Simulation summary

Task: estimate the PBEsol result for cubic Ca$_3$PCl$_3$.
Answer: formation enthalpy -2.06 eV atom⁻¹

Q: What does PET-OMAD-S (machine-learned potential) give for BaInAs (barium indium arsenide) (P6$_3$/mmc, No. 194)?
A: The formation enthalpy is -0.63 eV atom⁻¹.

Task: estimate the r2SCAN result for PbAl2ZrO6 (Imm2) (remark: doubtful: it includes the strain energy of another functional's geometry).
Answer: formation enthalpy -2.89 eV atom⁻¹

Task: estimate the MACE-MPA-0 (machine-learned potential) result for Ta2NbSi6 (C222).
Answer: formation enthalpy -0.51 eV atom⁻¹

Task: estimate the PBEsol result for ordered Ta$_{0.5}$Nb$_{0.5}$O$_2$ (Cmmm, No. 65).
Answer: formation enthalpy -2.64 eV atom⁻¹

Task: estimate the MACE-MPA-0+D3(BJ) (machine-learned potential) result for ordered SrHf$_{0.5}$Ti$_{0.5}$O$_3$ (P4/m, No. 83).
Answer: formation enthalpy -3.50 eV atom⁻¹

Task: estimate the LDA result for Y6InGaN8 (C2/m) (remark: doubtful: it includes the strain energy of another functional's geometry).
Answer: formation enthalpy -1.57 eV atom⁻¹

Q: What does AM05 give for HfTaSi$_2$ (hafnium tantalum silicide) (Pmmm, No. 47) (remark: doubtful: it includes the strain energy of another functional's geometry)?
A: The formation enthalpy is -0.44 eV atom⁻¹.